Calculated properties

3C-carborundum [No. 216] | PET-MAD-S 1.6 (machine-learned potential) | energy per atom referenced to the R3m structure: -3.71 meV/atom